Computed values

## rock-salt PbSe (Fm-3m), interstitial Cu
HSE results
distance from the Cu atom to its nearest neighbour, Se (charge +1): 2.52 Å